Calculated properties

At the HSE06 on r2SCAN geometries level, an O atom (bonded to 3 Ga; 2.83 Å from the defect) at an O vacancy holding two H (charge 0; as two H on metals; the missing O was bonded to 3 Ga; nearest metals Ga at 1.9 Å, Ga at 2.3 Å, Ga at 2.7 Å, Ga at 3.0 Å and Ga at 3.3 Å) in indium gallium oxide (amorphous, 1 In per 2 Ga) (remark: such values missed their lab check; a learned potential made the glass; includes a lasting rearrangement of the glass) shows a C_Q(¹⁷O) of 5.62 MHz.

At the r2SCAN level, Mg-site B (B_Mg) in cubic MgO [Fm-3m, No. 225] (charge 0, C3v symmetry, local vibrational mode: the 2nd highest of 2, 2-fold degenerate) (remark: its lab check passed, but had no case like this) shows a harmonic wavenumber ν̃ of 762 1/cm, a harmonic frequency from the reduced set of displacements used to compare functionals of 764 1/cm and a harmonic local-mode frequency with boron-10 substituted for the defect's boron-11 atom of 783 1/cm.